Computed values

FeCoPd2 (I4/mmm) by DFT-r2SCAN → D(E) averaged from about 0.2 eV below to about 0.2 eV above E$_F$ 0.440 states/eV per atom, mean Fermi speed 5.316 10⁵ m/s, spin polarisation near the Fermi level -40.29 %, largest on-site spin moment 3.264 Bohr magnetons